DFT results

With r2SCAN, we obtain for Sc<sub>4</sub>TiN<sub>5</sub> [C2/m, no. 12] a formation energy of -2.14 eV/atom.